When BCo2Ni4 (space group P21/c) is calculated with r2SCAN (remark: the magnetic order is undecided), the maximum on-site magnetic moment is 2.03 μ_B, the magnetisation μ0M is 0.78 T and the magnitude of the spin polarization at the Fermi level is 40 %.

We ran r2SCAN+U on Hf2O5Ti (space group Pca21) and found that its theoretical bandgap energy is 1.13 eV.

When CoMnNb (space group Imma) (double counting: fixed, kelvin: 600) is calculated with PBEsol+DMFT at 600 K with a fixed double counting, the relative DMFT spectral weight of the magnetic ions at the poorer gap edge (taken as 0 for no gap or a gap set by a wide band) is 0.00 %.

We ran r2SCAN+rVV10 on Ge2S6Si (space group Ibam) and found that its E_f is -0.48 eV per atom.